Calculated properties

formula  symmetry  functional  result  experimental value
ScCoH6  F-43m  PBEsol  enthalpy of formation -0.37 eV atom⁻¹  -
TiVO4  Pc  r2SCAN+U  net magnetic moment μ 0.17 Bohr magnetons per atom  -
LaCoSiH  P4/nmm  r²SCAN  net magnetic moment μ 0.00 Bohr magnetons per atom  -
tripotassium hexafluorocobaltate (K₃CoF₆)  No. 2  r2SCAN+U  D_calc 3.02 g/cc; decomposition energy (negative if stable) -11 meV per atom  K3CoF6 (phase not stated): density = 3.11 g/cm³